{"formula": "titanium", "sg": "P63/mmc", "case": "Be_Ti at the unstable stacking fault along the 1/3[-12-10] slip path on (10-10)", "xc": "r2SCAN meta-GGA", "remark": "this method probably overstates the magnetism", "nearest-neighbour distance of Be at the site closest to the fault plane [Å]": 2.655, "d_NN(Be) far from the fault [Å]": 2.776}